First-principles data

We ran PET-OMat-S (machine-learned potential) on Pd6AuIn8 [R-3] and found that its E_f is -0.4 eV per atom.